Computed values

isolated I⁰–Cs⁰ atom pair, lowest electronic state found, classical scattering by the repulsive part of the potential, by centre-of-mass energy
functional: scalar-relativistic r²SCAN
remark: not checked against measurements
momentum-transfer cross section (at 100 eV): 6.80 Å²
momentum-transfer cross section (at 300 eV): 4.09 Å²
momentum-transfer cross section (at 1000 eV): 2.21 Å²
momentum-transfer cross section (at 3000 eV): 1.15 Å²